Simulation summary

## CaSi₄Sr (space group I-4m2)
r2SCAN results
g(E_F): 0.26 per eV per atom

## Ce₂K₃S₆Sc (space group C2/m)
r²SCAN+rVV10 results
ΔE_hull: 23 meV atom⁻¹
cohesive energy (E_coh): 4.94 eV per atom
D_calc: 3.35 g/cm^3

## olivine-type EuGeNaO₄
r2SCAN results
NN Ge–O separation: 1.73 Å
NN Eu–O separation: 2.25 Å
NN Na–O separation: 2.39 Å

## Ag₆ClF₅ (space group C2/m)
r2SCAN results
electron DOS effective mass: 0.38 m_e
N_C (300 K): 5.9e+18 cm^-3
CB1–CB2 separation: 4.34 eV
effective mass of holes: 1.5 m_e
effective hole mass for density of states calculations: 5.0 m_e
effective density of states in the valence band at room temperature: 2.8e+20 cm^-3